At the PBEsol+SOC level, AlNiCo2 in P4/mmm shows a theoretical energy band gap of 0.00 eV.